Crystal; Space group; Functional; Result
Cu2Ce2O2TeSe; P4mm, No. 99; r2SCAN meta-GGA; "electrons per atom (filled shells, O 2p) 4.7; band centre from the valence band top (filled shells, O 2p) -4.87 eV; electrons per atom (filled shells, Te 5s) 1.7; band centre from the valence band top (filled shells, Te 5s) -12.48 eV; electrons per atom (filled shells, Te 5p) 4.7; band centre from the valence band top (filled shells, Te 5p) -3.95 eV"
strontium pyroarsenate; C2/m, No. 12; r2SCAN meta-GGA; "electrons per atom (filled shells, As 4s) 0.5; band centre from the valence band top (filled shells, As 4s) -7.95 eV; electrons per atom (filled shells, As 4p) 1.2; band centre from the valence band top (filled shells, As 4p) -4.10 eV; electrons per atom (filled shells, O 2p) 5.1; band centre from the valence band top (filled shells, O 2p) -1.76 eV"
NaLi2VSe4; I-42m; r2SCAN+rVV10; "electrons per atom (filled shells, V 3d) 3.7; band centre from the valence band top (filled shells, V 3d) -2.08 eV; electrons per atom (filled shells, Se 4p) 4.8; band centre from the valence band top (filled shells, Se 4p) -1.69 eV"
Er(ClO4)3·H2O; P-1, No. 2; r2SCAN meta-GGA; "electrons per atom (filled shells, O 2p) 4.7; band centre from the valence band top (filled shells, O 2p) -2.85 eV"
ordered Y3SiTe1.5Se0.5; C2/m, No. 12; r2SCAN+rVV10; "electrons per atom (filled shells, Y 4d) 2.1; band centre from the Fermi level (filled shells, Y 4d) -3.08 eV; electrons per atom (filled shells, Si 3p) 3.3; band centre from the Fermi level (filled shells, Si 3p) -1.91 eV; electrons per atom (filled shells, Te 5s) 1.6; band centre from the Fermi level (filled shells, Te 5s) -12.35 eV"
Ni4Pd2Pt3; C2/m; r2SCAN meta-GGA; "electrons per atom (filled shells, Ni 3d) 8.7; band centre from the Fermi level (filled shells, Ni 3d) -2.11 eV; electrons per atom (filled shells, Pd 4d) 9.3; band centre from the Fermi level (filled shells, Pd 4d) -3.17 eV; electrons per atom (filled shells, Pt 5d) 9.0; band centre from the Fermi level (filled shells, Pt 5d) -3.65 eV"
CdMgCaCl6; P-31c, No. 163; r2SCAN+rVV10; "electrons per atom (filled shells, Cd 4d) 10; band centre from the valence band top (filled shells, Cd 4d) -6.33 eV; electrons per atom (filled shells, Cl 3p) 5.7; band centre from the valence band top (filled shells, Cl 3p) -1.32 eV"
PtCa2N2; I4/mmm, No. 139; r2SCAN meta-GGA; "electrons per atom (filled shells, Pt 5d) 8.4; band centre from the valence band top (filled shells, Pt 5d) -3.70 eV; electrons per atom (filled shells, N 2p) 4.5; band centre from the valence band top (filled shells, N 2p) -2.96 eV"
AgLa5Si3; P-62m, No. 189; r2SCAN meta-GGA; "electrons per atom (filled shells, Si 3p) 3.0; band centre from the Fermi level (filled shells, Si 3p) -1.55 eV"
CuPdHf4P2; Pm, No. 6; r2SCAN meta-GGA; "electrons per atom (filled shells, P 3p) 3.8; band centre from the Fermi level (filled shells, P 3p) -4.58 eV"
MoBi14O24; P1, No. 1; r2SCAN meta-GGA; "electrons per atom (filled shells, Bi 6s) 1.7; band centre from the valence band top (filled shells, Bi 6s) -8.00 eV; electrons per atom (filled shells, Bi 6p) 1.4; band centre from the valence band top (filled shells, Bi 6p) -3.21 eV; electrons per atom (filled shells, Mo 4d) 3.5; band centre from the valence band top (filled shells, Mo 4d) -4.58 eV"
MgY2S4; Pnma, No. 62; r2SCAN meta-GGA; "electrons per atom (filled shells, Y 4d) 1.7; electrons per atom (filled shells, S 3p) 5.0; band centre from the valence band top (filled shells, S 3p) -1.62 eV"